1. corundum-type In₂O₃ in R3̄c, -0.5% biaxial strain in the (10-10) plane: SevenNet-0 (machine-learned potential) E_strained − E_unstrained 0.420 meV/atom, average in-plane normal stress (+ tensile, − compressive) -1.014 GPa